DFT (PBEsol) run on Ti3Zr2C2N3 in C2/m, monoclinic, (100) surface plane, 13.5 Å slab finished: vacuum work function = 3.84 eV
r2SCAN meta-GGA run on Co3Si7 in Im-3m, cubic, Ge-on-Si substitution (4-fold site), substituted fraction x = 1/28 finished: unit cell dimension a = 7.923 Å, avg. dopant–NN distance (4 neighbors) = 2.372 Å, relative change in mean atomic volume = 0.519 %
SOGGA11 run on Ti12AgIn3 in P4/mmm, Cd substituting for In (site 2 of 2), 1 in 6 (remark: doubtful: it includes the strain energy of another functional's geometry) finished: substitutional energy = 0.69 eV
r²SCAN+D3(BJ)-ATM run on LaYO2Te in I4mm, tetragonal, As-on-Te substitution, substituted fraction x = 1/5 finished: net magnetic moment of the simulation cell (spin only) = 1 Bohr magnetons, maximum spin magnetic moment on a single atom = 0.426 Bohr magnetons
DFT-LDA run on Ti3MoCo2, (101)-cut slab, film thickness ~9 Å, {310}-oriented with respect to the parent cubic axes, Ir in place of the outermost Co finished: total magnetic moment per atom = 0.00 μB/atom
HSE06 hybrid DFT run on Fe9O10 in P-1, triclinic (remark: not the ground state) finished: DOS within ~0.4 eV of EF = 0.026 states/eV per atom, spin polarization around the Fermi energy = -100 %, maximum spin magnetic moment on a single atom = 4.001 Bohr magnetons
HSE06 hybrid DFT run on NaBa2RuO6 in Fm-3m, cubic, (110) surface plane, 11.6 Å slab (remark: doubtful) finished: calculated band gap Eg = 0.79 eV
PET-MAD-S 1.6 (machine-learned potential) run on LaPtGe2 in P21/m, monoclinic, Sn-on-Ge substitution (3-fold site), substituted fraction x = 1/16 finished: substitutional energy = 0.34 eV